| Compound | Symmetry | Case | Functional | Remark | Result |
|---|---|---|---|---|---|
| α-cristobalite SiO$_2$ (101) with silanol number α$_{OH}$ = 4.9 nm⁻² (single silanols) | - | C atom (in C4H10InO3; bonded to 2 H, O and C) of the adsorbed product of the step O-InEt2* + O3 → O-InEt(OOOEt)* (earlier: InEt3 binds at O-H and loses Et as C2H6), coverage 0.61 × 10¹⁴ cm⁻² | PBEsol ΔSCF on r2SCAN+rVV10 geometries | its lab check passed, but had no case like this; the product may have lower forms | core-level C 1s binding energy (from the vacuum level of the adsorbate-free surface, calibrated to one measured line) 291.82 eV |
| one O atom on free-standing graphene with a divacancy whose 4 rim atoms are replaced by O | - | - | r2SCAN+rVV10 | not checked against measurements; roughly relaxed, and needn't be a minimum or a saddle | energy relative to the free atom (held at the neck of the widest channel) 1.95 eV |
| β-Si$_3$N$_4$(0001) with 6.0 OH and 6.0 NH per nm², after Br-for-OH exchange at 2.0 per nm² | - | reaction OH(surface) + 1/2 Br2(g) → Br(surface) + 1/2 O2(g) + 1/2 H2(g), 1.50 nm^2 surface supercell | r2SCAN+rVV10 | not checked against measurements; the starting surface has a lower form | mean reaction energy (from zero up to this coverage) 2.29 eV |
| wurtzite GaN with 25% Mg and 8.33% W on the cation sublattice | - | σ = 0, Ga$_{32}$Mg$_{12}$W$_4$N$_{48}$ SQS (one configuration), lowest path found for P reversal of 48 f.u., no constraint on the path | HSE06 on r2SCAN+rVV10 geometries | not checked against measurements | switching barrier 103.8 meV per formula unit |
| α-GaN | - | vacancy–Be defect pair ($\mathrm{Vac_{N}}$–$\mathrm{Be_{Ga}}$), charge +1, spin 1/2, about C3v symmetry, nucleus: Ga with 4 N at 1.94 to 1.95 Å, 3.22 Å from the atom with the most spin | DFT-HSE06 | this charge is never the stable one; rough, as it's sensitive to the k-mesh; the isotropic part lacks core polarization | isotropic ⁶⁹Ga hyperfine coupling a 24.6 MHz; axial ⁶⁹Ga hyperfine coupling b (A∥ = a + 2b) 0.85 MHz |
| amorphous Ga-Zn-O with Ga:Zn = 1:5 | - | O atom (bonded to 4 Zn; 3.09 Å from the defect) at interstitial H (charge -1; as H on metal; nearest metals Zn at 1.6 Å, Ga at 2.6 Å, Zn at 2.7 Å, Zn at 3.0 Å and Ga at 3.0 Å) | LAK on r2SCAN geometries | such values missed their lab check; a learned potential made the glass; usually not the lowest form at this charge; includes a lasting rearrangement of the glass; the sign means little, as η is near 1 | quadrupole coupling C_Q of ¹⁷O 1.27 MHz |
| HfO2 | Pca21 | Sc on Hf's site next to interstitial H, charge 0, C1 symmetry, atom: the defect's H, with 1 O, 1 Sc and 1 Hf as neighbours | DFT-r2SCAN | - | on-site force constant (stiffest axis, with all other atoms held) 45.9 eV/Å²; on-site force constant (middle axis, with all other atoms held) 2.76 eV/Å²; on-site force constant (softest axis, with all other atoms held) 2.09 eV/Å²; harmonic zero-point energy with H less that with D 91 meV |
| amorphous oxide with a metal composition of In:Ga:Zn = 1:3:6 | - | O atom (bonded to 2 Ga and 1 Zn; 3.29 Å from the defect) at an O vacancy holding one H (charge +1; as H on metal; the missing O was bonded to 2 Ga and 2 Zn; nearest metals Zn at 1.8 Å, Ga at 1.9 Å, Ga at 2.4 Å, Zn at 2.4 Å and Ga at 3.5 Å) | LAK on r2SCAN geometries | such values missed their lab check; a learned potential made the glass | quadrupole coupling C_Q of ¹⁷O 4.34 MHz |
| reaction Ru(cymene)(chd)* → Ru(cyclo[C(CH(CH3)2)CHCHC(CH2)CHCH])(chd)* + H* on Ru(0001) precovered with 7.5 O per nm² | - | 1.59 nm² cell, chd: 1,3-cyclohexadiene, cymene: p-cymene | r2SCAN+rVV10//rev-vdW-DF2 | the same calculation in rev-vdW-DF2 missed its lab check on clean surfaces' barriers; it binds differently on the clean surface | energy of the transition state less that on the clean surface, both relative to the gas 1.03 eV |
| a shorted capacitor of polar (Pca21) ZrO2 (001) between Ti-ended TiN(111) electrodes | - | 8 cation planes thick, rock-salt TiN strained to fit the film, abrupt single-domain model, polarization counted from cubic fluorite, with 1/2 F added for each outermost cation at its top interface, polarized away from the top interface | PBEsol on r2SCAN+rVV10 geometries | the same calculation in HSE06 missed its lab check; a band edge is near the Fermi level in r2SCAN+rVV10, so carriers may spill into the film; electrons in the film probably pin an interface's barrier | electron barrier (interface that the polarization points away from) 0.63 eV; electron barrier (interface that the polarization points toward) 0.26 eV; hole barrier (interface that the polarization points away from) 3.24 eV; hole barrier (interface that the polarization points toward) 3.61 eV |
| O vacancy near the interface of Hf$_{0.5}$Zr$_{0.5}$O$_2$/SiO$_2$ on the Si(001) substrate | - | 0.1 Å into amorphous Hf$_{0.5}$Zr$_{0.5}$O$_2$ from interface 2, the first SiO$_2$/Hf$_{0.5}$Zr$_{0.5}$O$_2$ interface | TASK | one site in one model; the defect moves or rebonds away from this site; includes a wider rearrangement of the stack; a lower state of another sort isn't counted; a lower structure may be missing; the same calculation in HSE06 missed its lab check | transition level above valence band of Si (+2/0) 0.62 eV |
| CoSi$_2$ | Fm$\bar{3}$m, no. 225 | random substitution of cobalt by fluorine, 12.1 defects per 100 lattice sites, i.e. 36% of the Co sublattice, static lattice, directionally averaged | PBEsol + Kubo-Greenwood | the true value may be far higher, owing to localization; the lattice partly rebuilt itself on relaxing; a cell changed shape, which a film might not allow | residual resistivity 351 μΩ cm; residual resistivity per defect concentration 29 μΩ cm per % of sites |
| bixbyite In$_2$O$_3$ | - | Os substitutional on In, charge +2, spin 3/2, on the In site with 6 O at a mean 2.18 Å, about S6 symmetry, nucleus: O with 4 In at 2.10 to 2.26 Å, 4.05 Å from the atom with the most spin, mean of 6 alike | PBEsol on HSE06 geometries | - | isotropic ¹⁷O hyperfine coupling a -3.86 MHz; axial ¹⁷O hyperfine coupling b (A∥ = a + 2b) -0.76 MHz; quadrupole coupling eQVzz/h of ¹⁷O -1.49 MHz; net spin on the atom (in its Voronoi cell) 0.029 electrons |
| the aqueous cleavage of the B-O bond of B(OH)2-OSi(OH)3 (a cluster model of borosilicate glass) by OH⁻ | - | 2 further explicit waters, etchant at 1 mol/L, associative path | B3LYP-D4/C-PCM | this method missed its lab check | Gibbs energy rise at 25 °C (between the two points that set ωB97M-V's barrier) 47.3 kJ/mol |
| gas-phase dissociation Ni(NMe2)⁺ → Ni + NMe2⁺ (rearranged) | - | - | ωB97M-V//ωB97X-D3(BJ) | not checked against measurements; the double hybrid and the other functionals disagree | dissociation energy at 0 K 1.30 eV |
| Al(dmap)I2 adsorbed on Al-terminated Ni2Al3(10-11) | - | dmap: 1-dimethylamino-2-propoxide | optB88-vdW//rev-vdW-DF2 | the same calculation in rev-vdW-DF2 missed its lab check on binding energies; some starts fell apart, so it may be short-lived | harmonic free energy of adsorption at 10 Pa (200 °C) -0.73 eV; harmonic free energy of adsorption at 10 Pa (300 °C) -0.44 eV; harmonic free energy of adsorption at 10 Pa (400 °C) -0.15 eV |